{"compound": "monoclinic hafnium(IV) oxide", "space_group": "P21/c", "system": "interstitial Cu", "method": "DD-RSH-CAM", "closest copper–oxygen distance, charge state +3 [Å]": 1.78, "closest copper–oxygen distance, charge state +2 [Å]": 1.89, "closest copper–oxygen distance, charge state +1 [Å]": 1.91, "closest copper–oxygen distance, charge state -1 [Å]": 1.95}
{"compound": "LiNbO3-type lithium metatantalate", "system": "Cu on the Li site", "method": "DD-RSH-CAM", "closest copper–oxygen distance, charge state +1 [Å]": 1.98, "off-centre displacement of the Cu atom at charge +1 [Å]": 0.12, "closest copper–oxygen distance, charge state 0 [Å]": 2.03, "off-centre displacement of the Cu atom at charge 0 [Å]": 0.54}
{"compound": "monoclinic zirconium(IV) oxide", "system": "interstitial Cu", "method": "HSE", "closest copper–oxygen distance, charge state +3 [Å]": 1.80, "closest copper–oxygen distance, charge state +2 [Å]": 1.90, "closest copper–oxygen distance, charge state +1 [Å]": 1.90, "closest copper–oxygen distance, charge state -1 [Å]": 1.95}
{"compound": "rutile germanium(IV) oxide", "system": "Cu on the Ge site", "method": "HSE", "remark": "this charge state isn't settled", "closest copper–oxygen distance, charge state -2 [Å]": 1.97, "off-centre displacement of the Cu atom at charge -2 [Å]": 0.00}